Simulation summary

Mg-Ta co-doped wurtzite AlN with 16.7% Mg and 8.33% Ta on the cation sites ((0001) thin film under -3% biaxial strain, one quasirandom Al36Mg8Ta4N48 supercell) was studied in r2SCAN+rVV10 (remark: not checked against measurements), where its lattice constant a equals 3.084 Å and its lattice constant c equals 5.133 Å.
Within r2SCAN ΔSCF on HSE06 geometries, an O atom (bonded to 2 Si at 1.64 Å with an angle of 134°; 2.7 Å from the defect's centre; 0.2 Å into the amorphous SiO2 from the interface) at a regular Si-Si bond with added H (charge +1; 1.2 Å into the Si from the interface) in a stack of nitrogen-containing SiO2 on the (001) surface of silicon (remark: atoms' shifts narrowly missed their lab check; one small model of the interface) is found to have a core-level O 1s binding-energy shift (relative to the same atom without the defect) of 0.75 eV.
Antimony at the gallium position in Ga1 In1 O4 Zn1 (space group No. 160) (ordered structural model, uncharged defect, orientation-averaged) was studied in r2SCAN + T-matrix and Boltzmann transport (remark: this method missed its lab check; the real, disordered material conducts heat much less well; rough, as an atom is too loosely held to be harmonic), where its threshold defect concentration (lowering the lattice thermal conductivity at 300 K by 10%) equals 5.2e+18 cm⁻³ and its threshold defect concentration (lowering the lattice thermal conductivity at 300 K by 50%) equals 1.6e+20 cm⁻³.
Within r2SCAN + T-matrix and Boltzmann transport, hydrogen at the arsenic position in Al1 As1 (uncharged, H shifted off its lattice site, akin to an interstitial next to a vacancy, 1E20 defects per cm³) (remark: this method missed its lab check) is found to have a lattice thermal conductivity at 200 K of 36.0 W/(m K), a lattice thermal conductivity at 400 K of 22.6 W/(m K) and a lattice thermal conductivity at 600 K of 17.2 W/(m K).
Within optB88-vdW//rev-vdW-DF2, the surface reaction MoOCl3(ads) + AlH2(ads) → AlH2Cl(ads) + MoOCl2(ads) on Mo(110) (remark: the same calculation in rev-vdW-DF2 missed its lab check; only an estimate, as no saddle converged; further bonds break past the saddle) is found to have an activation barrier from the separately adsorbed reactants of 1.07 eV.
Interstitial fluorine in quartz (SiO2) (space group No. 154) (charge 0, C1 symmetry, atom: the defect's F, with 1 Si as neighbours) was studied in HSE06 at r2SCAN's lattice, where its single-atom (Einstein) wavenumber (stiffest axis, with all other atoms held) equals 695 cm-1.
An Al atom (bonded to 3 Cl, and to Si of the surface) of intact adsorbed AlCl3 on pristine (010) facet of Pnma NiSi (smallest lattice constant b) (surface coverage 0.89 nm⁻²) was studied in PBEsol ΔSCF on r2SCAN+rVV10 geometries (remark: its lab check passed, but had no case like this; the thin slab distorts; the surface is metastable, as it has a lower form; its calibration, in a metal, may not carry over), where its core-level Al 2p3/2 binding energy (from the Fermi level, calibrated to one measured line) equals 73.99 eV.
An In atom (with a share of the trapped electrons; neighbours O at 2.11, 2.12, 2.16, 2.36 and 2.44 Å; nearest metal In at 2.79 Å; 4.25 Å from the defect) at interstitial H (charge -1; as a hydroxyl; nearest metals Zn at 2.4 Å, Zn at 2.5 Å, Zn at 2.6 Å, Zn at 2.6 Å and Zn at 2.7 Å) in amorphous oxide of In and Zn in the atomic ratio 1:3 was studied in LAK ΔSCF on r2SCAN geometries (remark: not checked against measurements; a learned potential made the glass; it may ionize in a larger cell; metals trap two of the electrons, and in HSE06 such forms are almost never as stable as charge +1; without the cell's charged background, about 0.2 eV higher per unit of positive charge), where its core-level In 3d binding-energy shift (relative to its element's mean in the defect-free film) equals -0.52 eV.